Simulation summary

r2SCAN predicts that an ordered alloy with Mn on 1 of 16 W sites in W (space group Im-3m) (neutral W15Mn cell of symmetry Pm-3m, in tension along [100], other stresses relaxed) has a [010] lateral strain at a longitudinal tensile strain of 15% of -4.5 %, a [010] lateral strain at a longitudinal tensile strain of 17.5% of -5.4 % and a [010] lateral strain at a longitudinal tensile strain of 20% of -6.5 %.

r2SCAN gives AlAs (space group F-43m) (under a constant hydrostatic pressure of 8 GPa, in tension along [100], other stresses relaxed, stress and strain counted from the hydrostatic state) (remark: past the first instability in r2SCAN) a [010] lateral strain at a longitudinal tensile strain of 22.5% of -6.0 %, a [010] lateral strain at a longitudinal tensile strain of 25% of -6.4 %, a [010] lateral strain at a longitudinal tensile strain of 27.5% of -6.8 %, a [010] lateral strain at a longitudinal tensile strain of 30% of -7.5 %, a [010] lateral strain at a longitudinal tensile strain of 32.5% of -8.5 % and a [010] lateral strain at a longitudinal tensile strain of 35% of -10.3 %.